Calculations on a (100)-oriented tetragonal Al<sub>2</sub>MoO<sub>6</sub> surface in P4<sub>2</sub>/mnm (t<sub>film</sub> = 9.0 Å) with HSE06 yield a theoretical electronic band gap of 1.97 eV.
Calculations on a (110)-oriented tetragonal Y<sub>3</sub>NbRu<sub>4</sub> surface in P4/mmm (t<sub>film</sub> = 11.6 Å) with HSE06 yield a theoretical electronic band gap of 0.00 eV.
With HSE06, we obtain for orthorhombic ordered Mg<sub>0.5</sub>Zn<sub>0.5</sub>O in Pmmn a theoretical electronic band gap of 4.12 eV. Experiment gives Mg0.5Zn0.5O (alloy) a band gap of 4.5 eV (film, metastable solid solution).
With HSE12s, we obtain for monoclinic Ta<sub>2</sub>NbMo<sub>8</sub> in C2/m a theoretical electronic band gap of 0.00 eV.